Calculated properties

[PBEsol] H interstitial in a monoclinic ZrO₂(010) stack sandwiched between TiN(001) electrodes, with 5.5 more O atoms per nm², at interface 1, 2.0 Å away from the last atomic plane of the electrode, 9.2×10¹³ cm⁻² (remark: one site in one model; its own relaxation would lower it; not checked against measurements): E_form (EF = electrode Fermi level, μ referenced to molecular H₂) = -0.25 eV
[PBEsol] interstitial hydrogen in a monoclinic HfO₂(010) stack between Mo(110) electrodes, at interface 1, 1.2 Å away from the last atomic plane of the electrode, 9.4×10¹³ cm⁻² (remark: one site in one model; not checked against measurements): E_form (EF = electrode Fermi level, μ referenced to molecular H₂) = -0.76 eV
[r2SCAN] oxygen vacancy in Pt(111)/a-SiO₂/Pt(111) stack, in amorphous SiO₂, 10.5 Å from the outermost electrode layer at interface 2, site with 2 Si nearest neighbours, areal density 9.9×10¹³ cm⁻² (remark: one site in one model; not checked against measurements): E_form (EF = electrode Fermi level, μ referenced to molecular O₂) = 5.80 eV, E_scav(O), this site → interstitial in the electrode interior (negative = exothermic) = 6.55 eV, ΔE(O: this site → nearer interface), negative if favorable = 4.49 eV
[LAK] La-substituted Si site in an a-SiO₂ stack with TiN(001) electrodes on both sides and 1.7 more O per square nanometre, in amorphous SiO₂, 9.8 Å from the outermost electrode layer at interface 2, site with 4 O nearest neighbours, areal density 8.6×10¹³ cm⁻² (remark: one site in one model; includes another atom's leaving its site; includes a wider rearrangement of the stack; not checked against measurements): formation energy at the electrode's Fermi level (against double hcp La and Si) = -1.50 eV
[PBEsol] C on O's site in a stack of amorphous HfO₂ between Ti₃AlC(001) electrodes, interface 1, first electrode layer from the oxide, 1 aluminum and 2 hafnium neighbours, N = 7.2×10¹³ cm⁻² (remark: one site in one model; the defect moves or rebonds away from this site; includes a wider rearrangement of the stack; not checked against measurements): E_form at the electrode EF vs. graphite and molecular O₂ = 4.36 eV
[PBEsol] O vacancy in a stack of monoclinic HfO₂(010) sandwiched between W(110) electrodes, with an excess of 5.6 O per nm², interface #2, 1.9 Å from the electrode's outermost atomic layer, first shell of 2 Hf and 1 W, 9.4×10¹³/cm² (remark: one site in one model; not checked against measurements): E_form (EF = electrode Fermi level, μ referenced to molecular O₂) = 4.53 eV, E_scav(O), this site → interstitial in the electrode interior (negative = exothermic) = 4.44 eV, ΔE(O: this site → nearer interface), negative if favorable = 0.76 eV
[LAK] an O vacancy in a stack of monoclinic HfO2(001) between TaN(001) electrodes, 7.6 Å from the electrode's outer plane at interface 1, in the monoclinic HfO2, at a site bonded to 3 Hf, 7.5×10¹³ per cm² (remark: one site in one model; not checked against measurements): E_form (EF = electrode Fermi level, μ referenced to molecular O₂) = 6.71 eV, E_scav(O), this site → interstitial in the electrode interior (negative = exothermic) = 4.58 eV, ΔE_scav for O from this site into a N vacancy already present in the electrode (< 0 favourable) = 4.53 eV, ΔE(O: this site → nearer interface), negative if favorable = 0.48 eV
[PBEsol] substitutional Ti at the Si site in an amorphous SiO₂ stack between Ru(0001) electrodes with 1.1 extra O/nm², 2.6 Å from the electrode's outer plane at interface 1, at a site bonded to 4 O, 10.5×10¹³ per cm² (remark: one site in one model; not checked against measurements): formation energy at the electrode's Fermi level (against hcp Ti and Si) = -1.04 eV
[HSE06] F on O's site in a stack of amorphous HfO2 between TiN(001) electrodes with 5.2 more O per nm², 5.2 Å from the electrode's outer plane at interface 1, in the amorphous HfO2, at a site bonded to 3 Hf, 8.6×10¹³ per cm² (remark: one site in one model; not checked against measurements): E_form (EF = electrode Fermi level, μ referenced to molecular F₂ and O₂) = -0.99 eV
[LAK] N_O in orthorhombic Hf₀.₅Zr₀.₅O₂ between TiN(111) electrodes with 5.6 extra O per nm², interface 1, 4.0 Å between the site and the outermost electrode plane, in o-phase Hf₀.₅Zr₀.₅O₂, nearest neighbours 2 Hf and 1 Zr, 6.3·10¹³ cm⁻² (remark: one site in one model; not checked against measurements): E_form (EF = electrode Fermi level, μ referenced to molecular N₂ and O₂) = 2.56 eV
[PBEsol] O interstitial in an O-enriched TaN(001)/a-Al₂O₃/TaN(001) stack (+4.8 O/nm²), 3.3 Å into the electrode, measured from interface 1, 8.0×10¹³/cm² (remark: one site in one model; not checked against measurements): E_form (EF = electrode Fermi level, μ referenced to molecular O₂) = -0.24 eV
[PBEsol] H interstitial in an Pt(111)/amorphous Al₂O₃/Pt(111) stack, at interface 1, 1.1 Å away from the last atomic plane of the electrode, 9.9×10¹³ cm⁻² (remark: one site in one model; not checked against measurements): E_form (EF = electrode Fermi level, μ referenced to molecular H₂) = -0.57 eV
[HSE06] W on Zr's site in a stack of orthorhombic Hf0.5Zr0.5O2 between W(001) electrodes with 6.0 more O per nm², 2.6 Å from the electrode's outer plane at interface 1, at a site bonded to 7 O, 7.5×10¹³ per cm² (remark: one site in one model; a hybrid's energy for a metal is a doubtful reference; not checked against measurements): formation energy at the electrode's Fermi level (against bcc W and hcp Zr) = 5.66 eV
[LAK] interstitial O in a stack of amorphous Al₂O₃ sandwiched between Mo(110) electrodes, with an excess of 6.2 O per nm², at interface 1, 6.2 Å from the electrode's outer plane, in amorphous Al₂O₃, 8.9×10¹³ per cm² (remark: one site in one model; includes a wider rearrangement of the stack; a lone defect's would differ; only one void was searched; not checked against measurements): E_form (EF = electrode Fermi level, μ referenced to molecular O₂) = -3.69 eV
[r2SCAN] substitutional La at the Al site in an amorphous Al₂O₃ stack between W(110) electrodes with 6.2 extra O/nm², 2.9 Å from the electrode's outer plane at interface 1, at a site bonded to 4 O, 8.8×10¹³ per cm² (remark: one site in one model; includes a wider rearrangement of the stack; not checked against measurements): formation energy at the electrode's Fermi level (against double hcp La and fcc Al) = 0.14 eV
[LAK] interstitial H in a stack of amorphous HfO2 and amorphous SiO2 between TiN(001) electrodes with 1.7 more O per nm², 1.0 Å from the electrode's outer plane at interface 1 (with the amorphous HfO2), 8.6×10¹³ per cm² (remark: one site in one model; not checked against measurements): E_form (EF = electrode Fermi level, μ referenced to molecular H₂) = 0.51 eV
[r2SCAN] F interstitial in an Ru(0001)/amorphous HfO₂/Ru(0001) stack, at interface 1, 2.1 Å away from the last atomic plane of the electrode, 10.5×10¹³ cm⁻² (remark: one site in one model; includes a wider rearrangement of the stack; not checked against measurements): E_form (EF = electrode Fermi level, μ referenced to molecular F₂) = -4.66 eV
[r2SCAN] interstitial O in a stack of amorphous Al2O3 between TiN(001) electrodes, 2.0 Å from the electrode's outer plane at interface 2, 8.6×10¹³ per cm² (remark: one site in one model; includes a wider rearrangement of the stack; not checked against measurements): E_form (EF = electrode Fermi level, μ referenced to molecular O₂) = -4.40 eV
[r2SCAN] O interstitial in an Pt(111)/amorphous ZrO₂/Pt(111) stack, at interface 1, 1.1 Å away from the last atomic plane of the electrode, 9.9×10¹³ cm⁻² (remark: one site in one model; not checked against measurements): E_form (EF = electrode Fermi level, μ referenced to molecular O₂) = -1.52 eV
[LAK] interstitial N in a stack of amorphous SiO2 between W(110) electrodes with 1.8 more O per nm², 1.3 Å from the electrode's outer plane at interface 1, 8.8×10¹³ per cm² (remark: one site in one model; not checked against measurements): E_form (EF = electrode Fermi level, μ referenced to molecular N₂) = -1.54 eV